Formula & System & Functional & Calculated energy band gap [eV] \\
\hline
platinum diselenide & 2D sheet & LDA & 1.3 \\